With r²SCAN+rVV10, we obtain for amorphous Si81Al19 oxynitride with 48% N (remark: a learned potential made the glass) a mean Born effective charge of aluminum of 2.77 e, a mean Born effective charge of nitrogen of -2.23 e, a mean Born effective charge of oxygen of -1.89 e and a mean Born effective charge of silicon of 3.24 e.
With r²SCAN+rVV10, we obtain for a-Hf0.85Si0.15O1.405N0.396 (remark: a learned potential made the glass) a mean Born effective charge of hafnium of 4.88 e, a mean Born effective charge of nitrogen of -2.95 e, a mean Born effective charge of oxygen of -2.48 e and a mean Born effective charge of silicon of 3.51 e.
With r²SCAN+rVV10, we obtain for a-Hf0.95Si0.05O0.8N0.8 (remark: a learned potential made the glass) a mean Born effective charge of hafnium of 4.91 e, a mean Born effective charge of nitrogen of -3.33 e, a mean Born effective charge of oxygen of -2.73 e and a mean Born effective charge of silicon of 3.47 e.
Calculations on a-Ge34Se51Te15 with r²SCAN+rVV10 (remark: a learned potential made the glass) yield a mean Born effective charge of germanium of 2.35 e, a mean Born effective charge of selenium of -1.42 e and a mean Born effective charge of tellurium of -0.51 e.